Simulation summary

(211)-oriented orthorhombic GdYFe₂O₆ surface in Pmc2₁ / DFT-r2SCAN / specific surface energy 1.29 J m⁻²
(100)-oriented monoclinic Zr₉C₆As₄ surface in C2/m / DFT-r2SCAN / specific surface energy 1.53 J m⁻²
(102)-oriented tetragonal PdSn₂ surface in I4₁/acd / DFT-r2SCAN / specific surface energy 0.60 J m⁻²
(001)-oriented tetragonal Pd₂Cu₈Be₉Pb surface in P4/nmm / DFT-r2SCAN / specific surface energy 0.25 J m⁻²
(10-11)-oriented hexagonal BaTa₂MoO₆ surface in P-62m / DFT-r2SCAN / specific surface energy 1.64 J m⁻²
(100)-oriented cubic UHf₃C₄ surface in Pm-3m / DFT-PBEsol / specific surface energy 1.69 J m⁻²
(11-20)-oriented trigonal Sr₄ZrIr₂O₉ surface in P321 / DFT-r2SCAN / specific surface energy 0.85 J m⁻²
RbAlAs2S5 in P1, (11-1) surface / DFT-r2SCAN / specific surface energy 0.33 J m⁻²
(100)-oriented cubic KBa₄Sr₃Ir₄Ta₄O₂₄ surface in P-43m / DFT-r2SCAN / specific surface energy 1.35 J m⁻²
Ta3CuC2S2 in R-3m, (0001) surface / DFT-r2SCAN / specific surface energy 0.54 J m⁻²
(21-31)-oriented rhombohedral Pt₂SbP₇F₂₄ surface in R3m / r²SCAN+rVV10 / specific surface energy 0.12 J m⁻²
(100)-oriented cubic Mn₃(AsO₄)₂ surface in P4₃32 / r²SCAN+U / specific surface energy 0.80 J m⁻²
(01-11)-oriented trigonal Ca₂MgSn₃Te₆ surface in P-3m1 / r²SCAN+rVV10 / specific surface energy 0.47 J m⁻²
(11-1)-oriented monoclinic BaSrC₃ surface in Cm / r²SCAN+rVV10 / specific surface energy 0.68 J m⁻²
(132)-oriented orthorhombic Hf₆ReZn₅ surface in Cmmm / DFT-PBEsol / specific surface energy 2.07 J m⁻²
(100)-oriented cubic K₂TaWO₆ surface in Fm-3m / DFT-r2SCAN / specific surface energy 1.09 J m⁻²
(114)-oriented tetragonal TiAl₂Ge surface in I4/mmm / DFT-r2SCAN / specific surface energy 1.34 J m⁻²
(107)-oriented tetragonal TaP surface in I4₁md / DFT-r2SCAN / specific surface energy 2.64 J m⁻²
(110)-oriented β-P₄S₃I₂ surface / r²SCAN+rVV10 / specific surface energy 0.17 J m⁻²
(001)-oriented monoclinic BaInAsTe surface in P2₁/c / r²SCAN+rVV10 (remark: perhaps lowered by a distortion) / specific surface energy 0.50 J m⁻²
(103)-oriented tetragonal CoCu₂Ga₇ surface in P4/mnc, non-spin-polarized / DFT-r2SCAN (remark: perhaps lowered by a distortion) / specific surface energy 0.83 J m⁻²
(10-17)-oriented rhombohedral Pb₅ThHf₄O₁₅ surface in R3c / DFT-r2SCAN (remark: perhaps lowered by a distortion) / specific surface energy 1.05 J m⁻²
(001)-oriented tetragonal NiAuGa surface in P4mm, non-spin-polarized / r²SCAN+rVV10 / specific surface energy 1.19 J m⁻²
(112)-oriented tetragonal ThMn₂B₂C surface in I4/mmm / DFT-r2SCAN / specific surface energy 1.61 J m⁻²
(01-12)-oriented rhombohedral Y₂Ru₃Ir surface in R-3m / DFT-r2SCAN / specific surface energy 2.08 J m⁻²
(102)-oriented tetragonal Sr₂MgHgP₂F₂ surface in P-4m2 / r²SCAN+rVV10 / specific surface energy 0.71 J m⁻²
(100)-oriented cubic Rb₂NaCrF₆ surface in Fm-3m / r²SCAN+U / specific surface energy 0.52 J m⁻²
K2Ba6Ge4Te5 in C2, (010) surface / r²SCAN+rVV10 / specific surface energy 0.45 J m⁻²
(0001)-oriented trigonal Rb₂Au surface in P-3m1 / r²SCAN+rVV10 / specific surface energy 0.13 J m⁻²
(110)-oriented α-MnMoO₄ surface / r²SCAN+U / specific surface energy 0.26 J m⁻²
(031)-oriented orthorhombic Ba₁₆HgPt₇O₂₄ surface in Amm2 / DFT-r2SCAN (remark: may be polar) / specific surface energy 0.74 J m⁻²
(120)-oriented wurtz-stannite Cu₂MgSiS₄ surface / DFT-r2SCAN / specific surface energy 0.35 J m⁻²